| crystal | space group | theory | result |
|---|---|---|---|
| Rh-Pt-Zn compound Rh$_2$Pt$_2$Zn | C2/m | DFT (r2SCAN) | avg. Bader charge (Rh) 0.02 e; avg. Bader charge (Pt) -0.35 e; avg. Bader charge (Zn) 0.65 e |
| lanthanum gold germanide (LaAu$_2$Ge$_3$) | I4/mmm | DFT (r2SCAN) | (ρλ)_max (worst transport axis) 57.9 ×10⁻¹⁶ Ω m² |